Computed values

According to DFT (r2SCAN), Mo5Mn [Cmmm] has a Mo 4d electron count per atom (filled states) of 5.2, a centre of gravity of the occupied Mo 4d states with respect to the Fermi energy of -2.73 eV, a Mn 3d electron count per atom (filled states) of 5.6 and a centre of gravity of the occupied Mn 3d states with respect to the Fermi energy of -2.45 eV.

According to DFT (r2SCAN), NiCu5Al2 [P4/mmm] has a Ni 3d electron count per atom (filled states) of 9.0, a centre of gravity of the occupied Ni 3d states with respect to the Fermi energy of -1.69 eV, a Cu 3d electron count per atom (filled states) of 9.7, a centre of gravity of the occupied Cu 3d states with respect to the Fermi energy of -3.46 eV, an Al 3p electron count per atom (filled states) of 2.7 and a centre of gravity of the occupied Al 3p states with respect to the Fermi energy of -4.14 eV.

According to DFT (r2SCAN), ScCoSi3 [Cmmm] has a Sc 3d electron count per atom (filled states) of 1.9, a centre of gravity of the occupied Sc 3d states with respect to the Fermi energy of -2.22 eV, a Co 3d electron count per atom (filled states) of 8.1, a centre of gravity of the occupied Co 3d states with respect to the Fermi energy of -2.11 eV, a Si 3p electron count per atom (filled states) of 2.9 and a centre of gravity of the occupied Si 3p states with respect to the Fermi energy of -3.89 eV.

According to DFT (r2SCAN), Ti8Al4C3O [P-3m1] has an O 2p electron count per atom (filled states) of 4.9 and a centre of gravity of the occupied O 2p states with respect to the Fermi energy of -7.71 eV.

According to DFT (r2SCAN), WGa12Al6 [R-3] has an Al 3p electron count per atom (filled states) of 2.0 and a centre of gravity of the occupied Al 3p states with respect to the Fermi energy of -4.41 eV.

According to DFT (r2SCAN), Pu2Rh3Si [R-3m] has a Pu 6d electron count per atom (filled states) of 2.4, a centre of gravity of the occupied Pu 6d states with respect to the Fermi energy of -3.06 eV, a Pu 5f electron count per atom (filled states) of 5.3, a centre of gravity of the occupied Pu 5f states with respect to the Fermi energy of -1.28 eV, a Rh 4d electron count per atom (filled states) of 8.2 and a centre of gravity of the occupied Rh 4d states with respect to the Fermi energy of -2.88 eV.

At the r2SCAN+U level, CaZnMn3Si5O15 [P-1] shows a Zn 3d electron count per atom (filled states) of 9.9, a normalized first moment of the occupied Zn 3d projected density of states about the VBM of -5.28 eV, a Mn 3d electron count per atom (filled states) of 5.2, a normalized first moment of the occupied Mn 3d projected density of states about the VBM of -2.27 eV, a Si 3p electron count per atom (filled states) of 0.9 and a normalized first moment of the occupied Si 3p projected density of states about the VBM of -5.88 eV.

At the DFT (r2SCAN) level, BaOsTeO6 [P312] shows a Te 5p electron count per atom (filled states) of 1.3, a normalized first moment of the occupied Te 5p projected density of states about the VBM of -7.65 eV, an O 2p electron count per atom (filled states) of 4.9 and a normalized first moment of the occupied O 2p projected density of states about the VBM of -4.97 eV.

At the DFT (r2SCAN) level, Ca2AgAu3Ge4 [P-4m2] shows an Ag 4d electron count per atom (filled states) of 9.8, a centre of gravity of the occupied Ag 4d states with respect to the Fermi energy of -5.17 eV, an Au 5d electron count per atom (filled states) of 9.6, a centre of gravity of the occupied Au 5d states with respect to the Fermi energy of -5.26 eV, a Ge 4s electron count per atom (filled states) of 1.7 and a centre of gravity of the occupied Ge 4s states with respect to the Fermi energy of -8.51 eV.

According to r2SCAN+rVV10, Sr6IrBi2 [P-62m] has an Ir 5d electron count per atom (filled states) of 8.8, a centre of gravity of the occupied Ir 5d states with respect to the Fermi energy of -1.82 eV, a Bi 6s electron count per atom (filled states) of 1.9, a centre of gravity of the occupied Bi 6s states with respect to the Fermi energy of -10.95 eV, a Bi 6p electron count per atom (filled states) of 4.9 and a centre of gravity of the occupied Bi 6p states with respect to the Fermi energy of -2.44 eV.

At the DFT (r2SCAN) level, Na2HfSi2O7 [P-1] shows a Hf 5d electron count per atom (filled states) of 1.7, a normalized first moment of the occupied Hf 5d projected density of states about the VBM of -3.26 eV, a Si 3p electron count per atom (filled states) of 0.9, a normalized first moment of the occupied Si 3p projected density of states about the VBM of -3.97 eV, an O 2p electron count per atom (filled states) of 5.1 and a normalized first moment of the occupied O 2p projected density of states about the VBM of -2.33 eV.

According to DFT (r2SCAN), Cr4ZnGeN2 [P-6m2] has a Cr 3d electron count per atom (filled states) of 4.8, a centre of gravity of the occupied Cr 3d states with respect to the Fermi energy of -2.61 eV, a Zn 3d electron count per atom (filled states) of 10, a centre of gravity of the occupied Zn 3d states with respect to the Fermi energy of -7.09 eV, a Ge 4s electron count per atom (filled states) of 1.4 and a centre of gravity of the occupied Ge 4s states with respect to the Fermi energy of -9.47 eV.

At the DFT (r2SCAN) level, Ti8In [I4/mmm] shows a Ti 3d electron count per atom (filled states) of 2.9, a centre of gravity of the occupied Ti 3d states with respect to the Fermi energy of -1.16 eV, an In 5s electron count per atom (filled states) of 1.2, a centre of gravity of the occupied In 5s states with respect to the Fermi energy of -6.28 eV, an In 5p electron count per atom (filled states) of 2.9 and a centre of gravity of the occupied In 5p states with respect to the Fermi energy of -2.43 eV.

At the r2SCAN+U level, SrCaMnGaO5 [C2] shows a Mn 3d electron count per atom (filled states) of 4.9, a normalized first moment of the occupied Mn 3d projected density of states about the VBM of -3.56 eV, a Ga 4s electron count per atom (filled states) of 0.5, a normalized first moment of the occupied Ga 4s projected density of states about the VBM of -5.75 eV, a Ga 4p electron count per atom (filled states) of 0.8 and a normalized first moment of the occupied Ga 4p projected density of states about the VBM of -3.42 eV.

At the DFT (r2SCAN) level, Cs2Pb(SeO3)2 [R-3m] shows a Cs 5p electron count per atom (filled states) of 6.0, a normalized first moment of the occupied Cs 5p projected density of states about the VBM of -7.12 eV, a Pb 6s electron count per atom (filled states) of 1.9, a normalized first moment of the occupied Pb 6s projected density of states about the VBM of -5.62 eV, a Pb 6p electron count per atom (filled states) of 0.9 and a normalized first moment of the occupied Pb 6p projected density of states about the VBM of -3.56 eV.

At the r2SCAN+rVV10 level, Cs2SrU3Se8 [R3m] shows a Cs 5p electron count per atom (filled states) of 6.0, a normalized first moment of the occupied Cs 5p projected density of states about the VBM of -9.02 eV, a U 6d electron count per atom (filled states) of 2.3, a U 5f electron count per atom (filled states) of 2.9, a normalized first moment of the occupied U 5f projected density of states about the VBM of -0.87 eV and a Se 4p electron count per atom (filled states) of 4.6.

At the DFT (r2SCAN) level, Ti5MoGa3 [P63/mcm] shows a Ga 4p electron count per atom (filled states) of 2.6 and a centre of gravity of the occupied Ga 4p states with respect to the Fermi energy of -2.61 eV.

According to DFT (r2SCAN), LaIr4In [F-43m] has a La 5d electron count per atom (filled states) of 2.5, a centre of gravity of the occupied La 5d states with respect to the Fermi energy of -3.08 eV, a La 4f electron count per atom (filled states) of 0.2, a centre of gravity of the occupied La 4f states with respect to the Fermi energy of -1.85 eV, an Ir 5d electron count per atom (filled states) of 7.9 and a centre of gravity of the occupied Ir 5d states with respect to the Fermi energy of -2.73 eV.

At the r2SCAN+rVV10 level, Si2H6S [Pbcn] shows a Si 3p electron count per atom (filled states) of 2.4, a normalized first moment of the occupied Si 3p projected density of states about the VBM of -2.90 eV, a H 1s electron count per atom (filled states) of 1.1, a normalized first moment of the occupied H 1s projected density of states about the VBM of -3.38 eV, a S 3p electron count per atom (filled states) of 4.6 and a normalized first moment of the occupied S 3p projected density of states about the VBM of -1.65 eV.

According to DFT (r2SCAN), Y3RuGa3Si2 [P-62m] has a Ga 4p electron count per atom (filled states) of 2.1, a centre of gravity of the occupied Ga 4p states with respect to the Fermi energy of -3.28 eV, a Si 3p electron count per atom (filled states) of 3.0 and a centre of gravity of the occupied Si 3p states with respect to the Fermi energy of -2.72 eV.

According to r2SCAN+rVV10, ordered LaSb0.5P0.5 [R-3m] has a La 5d electron count per atom (filled states) of 1.9, a La 4f electron count per atom (filled states) of 0.2, a centre of gravity of the occupied La 4f states with respect to the Fermi energy of -1.24 eV, a Sb 5s electron count per atom (filled states) of 1.5, a centre of gravity of the occupied Sb 5s states with respect to the Fermi energy of -8.27 eV and a Sb 5p electron count per atom (filled states) of 3.8.

At the r2SCAN+rVV10 level, La10Os2I15 [P-1] shows a La 5d electron count per atom (filled states) of 2.0, a normalized first moment of the occupied La 5d projected density of states about the VBM of -2.98 eV, a La 4f electron count per atom (filled states) of 0.2, a normalized first moment of the occupied La 4f projected density of states about the VBM of -2.51 eV, an Os 5d electron count per atom (filled states) of 6.9 and a normalized first moment of the occupied Os 5d projected density of states about the VBM of -2.25 eV.

At the r2SCAN+rVV10 level, Tl2CuCdCl5 [Cmc21] shows a Tl 6s electron count per atom (filled states) of 1.9, a normalized first moment of the occupied Tl 6s projected density of states about the VBM of -4.63 eV, a Tl 6p electron count per atom (filled states) of 0.8, a Cu 3d electron count per atom (filled states) of 9.8, a normalized first moment of the occupied Cu 3d projected density of states about the VBM of -0.79 eV and a Cd 4d electron count per atom (filled states) of 10.

At the DFT (r2SCAN) level, LaY5Al6 [Immm] shows a La 5d electron count per atom (filled states) of 2.5, a centre of gravity of the occupied La 5d states with respect to the Fermi energy of -2.10 eV, a La 4f electron count per atom (filled states) of 0.2, a centre of gravity of the occupied La 4f states with respect to the Fermi energy of -1.19 eV, an Y 4d electron count per atom (filled states) of 2.2 and a centre of gravity of the occupied Y 4d states with respect to the Fermi energy of -2.11 eV.